Calculated properties

MnFe2Pt (space group Pmm2), +3% strain along [010], no Poisson relaxation | LDA | average DOS within approximately ±0.2 eV of the Fermi level 0.877 states/eV per atom | spin polarization near EF -20.99 % | maximum spin magnetic moment on a single atom 3.332 μ_B
Nb3C2 (space group P63/mmc), on the lattice of Zr3C2 | PBEsol | average DOS within approximately ±0.2 eV of the Fermi level 0.937 states/eV per atom
Hf4MoN5 (space group R-3m) | PBE | average DOS within approximately ±0.2 eV of the Fermi level 0.394 states/eV per atom
WCo (space group R-3m) | r2SCAN | average DOS within approximately ±0.2 eV of the Fermi level 0.867 states/eV per atom | Fermi-surface average of vF 4.599 10⁵ m/s | spin polarization near EF -15.91 % | maximum spin magnetic moment on a single atom 1.564 μ_B
Hg2SSe (space group Amm2) | r²SCAN+rVV10 | average DOS within approximately ±0.2 eV of the Fermi level 0.326 states/eV per atom | Fermi-surface average of vF 6.430 10⁵ m/s
MgGePSb (space group R3m) | PBE+D3(BJ) | average DOS within approximately ±0.2 eV of the Fermi level 0.585 states/eV per atom
fcc Rh | PBE+SOC | average DOS within approximately ±0.2 eV of the Fermi level 1.373 states/eV per atom | Fermi-surface average of vF 5.703 10⁵ m/s
Ba2Hf2Se3Te3 (space group P-6m2), at 2 GPa | PBE | average DOS within approximately ±0.2 eV of the Fermi level 0.297 states/eV per atom